Simulation summary

Compound; Space group; Case; Method; Remark; Result
TeO2; P-1; -; r2SCAN meta-GGA; -; "electron Frohlich coupling 2.32; electron polaron binding 139 meV; electron polaron mass 1.4 m_e; hole Frohlich coupling 4.27; hole polaron binding 263 meV; hole polaron mass 8.9 m_e"
gadolinium manganese aluminum sulfide Gd3MnAlS7; P63; -; r2SCAN meta-GGA; -; "rms displacement along one axis at 0 K (Gd) 0.036 Å; rms displacement along one axis at 0 K (Mn) 0.049 Å; rms displacement along one axis at 0 K (Al) 0.050 Å; rms displacement along one axis at 0 K (S) 0.051 Å"
Y2CH2; P-3m1; -; HSE06 with spin–orbit coupling; -; "undoped conductivity over relaxation time (a, 300 K) 11 ×10¹⁸ per Ω m s; undoped conductivity over relaxation time (a, 600 K) 13 ×10¹⁸ per Ω m s; undoped conductivity over relaxation time (a, 900 K) 16 ×10¹⁸ per Ω m s; undoped conductivity over relaxation time (c, 300 K) 16 ×10¹⁸ per Ω m s; undoped conductivity over relaxation time (c, 600 K) 19 ×10¹⁸ per Ω m s; undoped conductivity over relaxation time (c, 900 K) 23 ×10¹⁸ per Ω m s"
La2SiO4Te; Pbcm; temperature: 300 K; r2SCAN meta-GGA; -; "lattice thermal conductivity within one 100 nm grain (a) 2.1 W/(m K); lattice thermal conductivity within one 100 nm grain (b) 2.3 W/(m K); lattice thermal conductivity within one 100 nm grain (c) 1.7 W/(m K)"
strontium yttrium platinum arsenide SrYPt2As2; P63/mmc; -; r2SCAN meta-GGA; -; phonon energy below which half of the resistivity at 77 K lies 9.5 meV
manganese vanadium fluoride MnVF4; Cmmm; -; r2SCAN+U; without LO-TO splitting; highest zone-center phonon frequency 486 cm-1
BaSr3F8; Pm-3m; -; r2SCAN meta-GGA; -; highest polar longitudinal frequency 375 cm-1
TbPd2Sn intermetallic; Fm-3m; -; r2SCAN meta-GGA; -; phonon-limited resistivity at 300 K 120.0 μΩ cm
EuBi2O4I; P4/mmm; at 300 K; r2SCAN meta-GGA; -; "median speed (heat carriers along the best direction) 1.6 km/s; median lifetime (heat carriers along the best direction) 11 ps"
Ba4Mg(CN2)4F2; P21/c; -; r2SCAN meta-GGA; -; highest polar longitudinal frequency 2135 cm-1
HfPtAl intermetallic; P-62m; -; r2SCAN meta-GGA; -; "superconducting gap 0.59 meV; gap spread 24 %; London penetration depth 73 nm; coherence length 69 nm; Sommerfeld coefficient with phonon enhancement 9.0 mJ/(K² mol of formula units); states of both spins at Fermi level 0.74 per eV per atom"
MnRuSe2; P-4m2; at 300 K; r2SCAN+rVV10; -; "cubic forces at classical thermal displacements percent of harmonic 20; four phonon percent of heat carrying phonons scattering 7; tunnelling percent of conductivity 1"
lanthanum dititanate (La2Ti2O7); P21; -; r2SCAN meta-GGA; -; "vibrational free energy (50 K) 63 meV/atom; vibrational free energy (100 K) 61 meV/atom; vibrational free energy (200 K) 51 meV/atom; vibrational free energy (298 K) 34 meV/atom; vibrational free energy (600 K) -56 meV/atom; vibrational free energy (1000 K) -231 meV/atom"
half-Heusler TiNiSn; F-43m; -; r2SCAN meta-GGA; signs depend on the cell's orientation; Pockels coefficient (r41) -0.53 pm/V
distrontium iridium tetroxide (Sr2IrO4); I41/acd; -; r2SCAN meta-GGA; may be too low, without LO-TO splitting; highest phonon frequency 702 cm-1
barium iron niobate (Ba2FeNbO6); Fm-3m; temperature: 600 K; r2SCAN+U; -; "frequency below which heat is carried in 100 nm grains (50%) 108 cm-1; frequency below which heat is carried in 100 nm grains (90%) 320 cm-1"